Computed values

| crystal | symmetry | theory | remark | enthalpy of mixing ΔH_mix from the Pc end members HfSnS4 and HfSnSe4 [meV per atom] |
|---|---|---|---|---|
| Hf2Sn2SeS7 | P1 | LDA | doubtful: it includes the strain energy of another functional's geometry | 8.788 |